Simulation summary

compound; space group; system; functional; remark; result
gamma-TiCu; P4/nmm, No. 129; -; DFT (r2SCAN); not checked against measurements; "a-axis ρ₀λ figure of merit in the constant-mean-free-path approximation 9.80 ×10⁻¹⁶ Ω m²; ρ₀λ product along c (constant mean free path approximation) 16.0 ×10⁻¹⁶ Ω m²; ρλ averaged over directions at constant λ 11.3 ×10⁻¹⁶ Ω m²"
LuAl; Pbcm, No. 57; structure optimized with r2SCAN, axes chosen so that b > a > c; hybrid DFT (HSE06); -; "a-axis ρ₀λ figure of merit in the constant-mean-free-path approximation 34.2 ×10⁻¹⁶ Ω m²; (ρ₀λ)_b, constant mean free path 29.4 ×10⁻¹⁶ Ω m²; ρ₀λ product along c (constant mean free path approximation) 16.7 ×10⁻¹⁶ Ω m²; resistivity scaling figure of merit ρλ (constant-λ approximation, from orientation-averaged σ) 24.4 ×10⁻¹⁶ Ω m²"
cubic LuCu5; -; crystal structure from r2SCAN; r²SCAN+SOC; -; resistivity–mean free path product, constant-λ approximation 13.9 ×10⁻¹⁶ Ω m²
Ti2InN MAX phase; -; crystal structure from r2SCAN; LAK; -; "a-axis ρ₀λ figure of merit in the constant-mean-free-path approximation 16.6 ×10⁻¹⁶ Ω m²; ρ₀λ product along c (constant mean free path approximation) 14.1 ×10⁻¹⁶ Ω m²; resistivity scaling figure of merit ρλ (constant-λ approximation, from orientation-averaged σ) 15.7 ×10⁻¹⁶ Ω m²"